Simulation summary

At the mBEEF level, hexagonal Mg4IrPtAl2 (space group P-6m2) shows a DOS near E_F (about ±0.2 eV) of 0.420 states/eV per atom.

According to rev-vdW-DF2, hexagonal Ge2Sb2Te5 (space group P-3m1) (remark: doubtful: the k-mesh, or the interpolation on it, may be too coarse) has a DOS near E_F (about ±0.2 eV) of 0.107 states/eV per atom.

At the r²SCAN level, ZrIrNiSn (space group R3m) (+2.4% uniaxial strain along [11-20]) shows a DOS near E_F (about ±0.2 eV) of 0.741 states/eV per atom, a ⟨v_F⟩ of 3.162 10⁵ m/s, an energy relative to the unstrained structure of 2.068 meV/atom and a σ_uniaxial (tensile > 0) of 1.936 GPa.

According to SCAN+rVV10, tetragonal Co3FePdNi3 (space group P4mm) has a DOS near E_F (about ±0.2 eV) of 0.760 states/eV per atom, a degree of spin polarisation around E_F of -63.94 % and a maximum spin magnetic moment on a single atom of 2.956 μB.